DFT (r2SCAN) gives orthorhombic Sr2AuGe2Si (space group #69) a volume of 24.5 Å³/atom.
DFT (r2SCAN) gives monoclinic Ca2Mn2C2N (space group #12) a volume of 13.0 Å³/atom.
r²SCAN+rVV10 gives NaAg2ICl6 (space group P1) a volume of 26.2 Å³/atom.
DFT (r2SCAN) predicts that monoclinic Cs2Rb3F6 (space group #12) has a volume of 26.4 Å³/atom.
DFT (r2SCAN) gives rhombohedral Mn4Co8Ga3Si (space group #166) a volume of 11.3 Å³/atom.
DFT (r2SCAN) predicts that monoclinic KNaNpO3 (space group #11) has a volume of 16.5 Å³/atom.
DFT (r2SCAN) predicts that tetragonal MnIr4Ga3 (space group #139) has a volume of 13.8 Å³/atom.
DFT (r2SCAN) predicts that trigonal LaYCu2Ga2 (space group #164) has a volume of 20.7 Å³/atom.
DFT (r2SCAN) gives Ca5ScAg6 (space group Cmmm) a volume of 24.0 Å³/atom.
DFT (r2SCAN) predicts that monoclinic ScCmGe2O7 (space group #5) has a volume of 13.4 Å³/atom.
DFT (r2SCAN) predicts that orthorhombic CrMn2B4 (space group #71) has a volume of 8.1 Å³/atom.
r²SCAN+rVV10 gives monoclinic Tl2CuPaSe4 (space group #10) a volume of 26.1 Å³/atom.